1. CoNi2InSb in P-6m2: DFT (PBEsol) elastic tensor component C33 269.4 GPa, elastic tensor component C44 54.31 GPa, polycrystalline Poisson's ratio ν (Hill average) 0.326, longitudinal sound speed in the polycrystalline material 4.973 km/s, transverse acoustic velocity vT in polycrystalline form 2.528 km/s, Debye temperature from elastic wave velocities 341.5 K
2. hexagonal LiO in P6_3/mmc: PBEsol+D3(BJ) elastic tensor component C33 187.1 GPa, elastic tensor component C44 45.91 GPa, polycrystalline Poisson's ratio ν (Hill average) 0.218, longitudinal sound speed in the polycrystalline material 8.248 km/s, transverse acoustic velocity vT in polycrystalline form 4.953 km/s, Debye temperature from elastic wave velocities 817.3 K
3. Sc2Ag2Cu2CdIn in P-4m2: DFT (PBEsol) elastic tensor component C33 122.2 GPa, elastic tensor component C44 64.19 GPa, polycrystalline Poisson's ratio ν (Hill average) 0.348, longitudinal sound speed in the polycrystalline material 4.340 km/s
4. Cs2InF5 in P4/mmm: DFT (PBEsol) elastic tensor component C33 92.66 GPa, elastic tensor component C44 8.66 GPa, polycrystalline Poisson's ratio ν (Hill average) 0.279, longitudinal sound speed in the polycrystalline material 2.886 km/s, transverse acoustic velocity vT in polycrystalline form 1.598 km/s, Debye temperature from elastic wave velocities 186.4 K